{"compound": "CaRu2HfO6", "space_group": "R32", "system": "on the lattice of CaAl2HfO6", "method": "DFT (PBE)", "average DOS within approximately ±0.2 eV of the Fermi level [states/eV per atom]": 0.539, "spin polarization near E_F [%]": -27.71, "maximum local spin moment [Bohr magnetons]": 0.609}
{"compound": "w-BN", "space_group": "P63mc", "system": "+1% biaxial strain in the (0001) plane", "method": "DFT (PBE)", "energy relative to the unstrained structure [meV/atom]": 3.738, "mean in-plane stress σ_∥ (positive = tensile) [GPa]": 9.997}